* SiMo4Ge7 (Pm, no. 6): PET-OMAD-S (machine-learned potential) lowest zone-center optical phonon frequency (negative if imaginary) 109.4 cm⁻¹
* white tin (Sn), -0.8% axial strain in the [110] direction: PET-OMAD-S (machine-learned potential) lowest zone-center optical phonon frequency (negative if imaginary) 40.45 cm⁻¹